Calculated properties

[HSE06 hybrid DFT] Ba2SH2 (space group P-3m1, no. 164), antimony dopant on a sulfur site, 1-in-6 replacement: substitution energy = 3.78 eV
[DFT (PBEsol)] ilmenite-type zinc tin trioxide (space group R-3, no. 148), sodium dopant on a zinc site, 1-in-8 replacement: substitution energy = 1.42 eV
[HSE06 hybrid DFT] Hf5Ge3 (space group P63/mcm, no. 193), gold dopant on a hafnium site (15-fold site), 1-in-20 replacement: substitution energy = 1.68 eV
[r2SCAN meta-GGA] WAs2 (space group C2/m), Sc substituting for W, 1 in 12: substitution energy = -2.43 eV
[optB88-vdW] CaF2-type uranium dinitride, arsenic dopant on a nitrogen site, 1-in-32 replacement: substitution energy = 4.78 eV
[DFT (PBEsol)] GaRh5S8 (space group F222, no. 22), selenium dopant on a sulfur site (next to 1 Ga and 3 Rh), 1-in-16 replacement: substitution energy = 0.38 eV
[DFT (PBEsol)] chalcopyrite ZnGeSb2, tin dopant on an antimony site, 1-in-16 replacement: substitution energy = 0.33 eV
[HSE06 hybrid DFT] Ga2Pt9Ta (space group P4/mmm, no. 123), cadmium dopant on a gallium site, 1-in-8 replacement (remark: doubtful: it includes the strain energy of another functional's geometry): substitution energy = 1.01 eV
[r2SCAN meta-GGA] Sn2CdPbTe4 (space group P2/m, no. 10), gallium dopant on a lead site, 1-in-4 replacement: substitution energy = 0.77 eV
[DFT (PBEsol)] CdZnSi2As4 (space group I-4), Au substituting for Zn, 1 in 8: substitution energy = 1.08 eV
[HSE06 hybrid DFT] PbZrO3 (space group Pbam), P substituting for O (site 5 of 5), 1 in 24 (remark: doubtful): substitution energy = 5.72 eV
[SevenNet-0 (machine-learned potential)] silver zinc phosphate (space group I-4, no. 82), tin dopant on a phosphorus site, 1-in-5 replacement: substitution energy = 4.97 eV